Calculated properties

1. orthorhombic RuPtO₄ (Cmmm, No. 65), +1.2% (001) biaxial strain: r2SCAN+SOC volume per atom 10.8 Å³/atom
2. RbAcS2 (P63/mmc): r2SCAN+D4 me* 0.64 m_e
3. TaRuCo (P63/mmc), at 9 GPa: HSE06 hybrid DFT DOS within ~0.2 eV of EF 0.368 states/eV per atom
4. monoclinic CdBe₃S₂Te₂ (Pm, No. 6): HSE06 hybrid DFT mean bond length between the Be site and its 4 nearest neighbours 2.330 angstrom
5. hexagonal HfNb₂N₃ (P6̄m2, No. 187): r2SCAN meta-GGA E_form -1.46 eV per atom
6. tetragonal SrHfN₂ (P4/nmm, No. 129): MGGAC computed Eg^dir 2.165 eV
7. rhombohedral Ba₂La₄SO₇ (R3m, No. 160): r2SCAN meta-GGA E_form -3.27 eV per atom
8. rhombohedral HgPbCl₆ (R3̄, No. 148), keeping the HgSnCl₆ lattice: r2SCAN meta-GGA (remark: without LO-TO splitting) highest optical phonon frequency at Γ 274 1/cm
9. tetragonal PtRh (P4/mmm, No. 123): OFR2 DOS within ~0.2 eV of EF 1.743 states/eV per atom
10. tetragonal Co₄Al₃Ge (P4/mmm, No. 123), -1% (001) biaxial strain: DFT (PBEsol) lattice constant a 2.808 angstrom, c 11.45 angstrom, theoretical density 7.161 g/cc, mean distance to the closest neighbouring atom 2.430 angstrom, minimum first-shell distance around Co 2.419 angstrom, longest Co–neighbour distance in the first coordination sphere 2.914 angstrom
11. tetragonal Mg₅InGa (P4/mmm, No. 123): optB86b-vdW (remark: doubtful: the k-mesh, or the interpolation on it, may be too coarse) DOS within ~0.2 eV of EF 0.340 states/eV per atom
12. tetragonal Hf₄RhIn (P4/mmm, No. 123): MACE-MPA-0 (machine-learned potential) E_form -0.41 eV per atom
13. monoclinic ordered Sc₂Se₁.₅S₀.₅Te (C2, No. 5), +2% (010) biaxial strain: DFT (PBEsol) total energy per atom referenced to zero strain 7.557 meV atom⁻¹, mean in-plane stress (negative in compression) 2.314 GPa
14. rhombohedral AuNiO₂ (R3̄m, No. 166): WC DOS within ~0.2 eV of EF 0.522 states/eV per atom, Fermi-surface average of vF 2.721 10⁵ m/s, spin polarisation in the vicinity of the Fermi level 73.37 %, maximum site-projected spin moment 0.808 μ_B
15. trigonal Ta₄CuAl₃ (P3m1, No. 156): r2SCAN meta-GGA E_form 0.03 eV per atom
16. triclinic Li₂ScTlS₂Se₂ (P1, No. 1), under uniaxial strain of -2.25% in the [010] direction: PET-MAD-S 1.6 (machine-learned potential) (remark: without LO-TO splitting) highest optical phonon frequency at Γ 370 1/cm
17. Mg2TeS (Cm): r2SCAN meta-GGA theoretical density 3.122 g/cc, mean distance to the closest neighbouring atom 2.543 angstrom, lattice constant a 7.414 angstrom, b-axis lattice constant 12.86 angstrom, c 7.380 angstrom, lattice parameter β (conventional cell) 109.1 degrees
18. rhombohedral Ca₂AuO₂Br (R3̄m, No. 166), -1.5% (0001) biaxial strain: DFT (PBEsol) wavenumber of the lowest-lying optical phonon at the Brillouin zone centre (negative if imaginary) 71.29 1/cm, average electronic part of the relative permittivity 4.519, zero-frequency electronic refractive index (directional average) 2.126, birefringence (ne − no) -0.074
19. tetragonal VHfCN (I4̄m2, No. 119): r2SCAN meta-GGA volume per atom 10.6 Å³/atom
20. NaLaGeO4 (P4/nmm): PET-OMat-S (machine-learned potential) polycrystalline shear modulus in the Voigt-Reuss-Hill approximation 61.35 GPa, VRH Young's modulus 156.5 GPa, elastic stiffness constant C11 203.7 GPa, elastic stiffness constant C12 84.16 GPa, elastic stiffness constant C13 73.75 GPa, elastic stiffness constant C33 176.8 GPa
21. Mg2SnSiN4 (I-42m), at 4 GPa: DD-RSH-CAM computed VBM–CBM gap 3.53 eV
22. monoclinic IrSnTe (P2₁/c, No. 14), -1.5% (001) biaxial strain: DFT (PBEsol) wavenumber of the lowest-lying optical phonon at the Brillouin zone centre (negative if imaginary) 68.05 1/cm
23. rhombohedral RbNbO₃ (R3m, No. 160), keeping the KNbO₃ lattice: DFT (PBEsol) computed Eg^dir 2.782 eV
24. hexagonal TiPtGe (P6₃mc, No. 186): DFT-LDA volume per atom 15.5 Å³/atom